Simulation summary

When interstitial N next to a vacancy of Ta in Al3Ta [I4/mmm] (D022 structure) is calculated with RPBE (remark: not checked against measurements), the relative formation energy of N (most stable site = 0) under extreme Al-rich conditions, at which a native defect forms at no energy cost is 0.00 eV, the relative formation energy of N (most stable site = 0) under extreme Ta-rich conditions, at which a native defect forms at no energy cost is 0.78 eV and the E_f − E_f,min for N sites at mid-range chemical potentials is 0.00 eV.
When a defect pair of a vacant aluminum site and the nitrogen interstitial in scandium trialuminide (Al3Sc) [#221] is calculated with DFT-r2SCAN (remark: not checked against measurements), the relative formation energy of N (most stable site = 0) under extreme Al-rich conditions, at which a native defect forms at no energy cost is 1.20 eV, the relative formation energy of N (most stable site = 0) under extreme Sc-rich conditions, at which a native defect forms at no energy cost is 0.10 eV and the E_f − E_f,min for N sites at mid-range chemical potentials is 0.54 eV.